At the DD-r2SCAN level, O on C's site in 4H-SiC (P63mc) (on the quasi-cubic site of C, net spin 1 μB at charge +1 and 0 μB at charge 0, in a metastable form at charge +1) (remark: such values missed their lab check) shows a relaxation energy (charge +1, from the geometry of charge 0) of 1.50 eV, a Huang Rhys factor (charge +1, from the geometry of charge 0) of 38, an effective phonon energy (charge +1, along the +1/0 configuration coordinate) of 37 meV, a relaxation energy (charge 0, from the geometry of charge +1) of 0.52 eV, a Huang Rhys factor (charge 0, from the geometry of charge +1) of 13 and an effective phonon energy (charge 0, along the +1/0 configuration coordinate) of 34 meV.